Computed values

r²SCAN run on amorphous InGaZnO₄ (a-InGaZnO₄), O atom (bonded to 2 Ga and 1 Zn; 3.65 Å from the defect) at an O vacancy (charge 0; the missing O was bonded to 1 In and 2 Zn; nearest metals Zn at 1.9 Å, In at 1.9 Å, Zn at 2.3 Å, Ga at 2.8 Å and Ga at 3.0 Å) (remark: such values missed their lab check; a learned potential made the glass) finished: NQCC C_Q for ¹⁷O = 6.15 MHz, asymmetry parameter of the nuclear quadrupole interaction = 0.32